Within PBEsol, the titanium vanadium niobium oxide TiV2NbO8 (No. 6) (under uniaxial strain of +3% in the [001] direction, other dimensions fixed) (remark: doubtful: a control may not isolate what it is meant to, or may not be quite as described) is found to have a magnetic moment per atom of 0.22 Bohr magnetons per atom.

intermetallic AgCu2Sn (No. 25) (uniaxially strained by -1.5% along [001]) was studied in PBEsol (remark: doubtful), where its D(E) averaged from about 0.2 eV below to about 0.2 eV above EF equals 0.275 states/eV per atom.